Calculated properties

formula; symmetry; functional; result
NaLi₂USe₄ (sodium lithium uranium selenide); I4/mmm; r2SCAN meta-GGA; energy of formation -1.40 eV/atom
C29H20CoN2O3P; C2; r²SCAN+rVV10; "energy above hull 290 meV/atom; cohesive energy 5.34 eV/atom; density 1.49 g/cm³"